Computed values

With vdW-DF2, we obtain for L12 TiPd3 in Pm-3m a theoretical bandgap of 0.00 eV.
Calculations on CdAl2SeTe3 in P1 (uniaxial strain ε = +1.5% along [010]) with DFT-HSE06 yield a theoretical minimum direct band gap of 2.462 eV.
Calculations on Fe3Ni2 intermetallic in I4/mmm with DFT (LDA) yield a theoretical bandgap of 0.00 eV.
With DFT-r2SCAN, we obtain for Ru2Rh4In5Ga intermetallic in I4mm a volume of 16.0 Å³ per atom.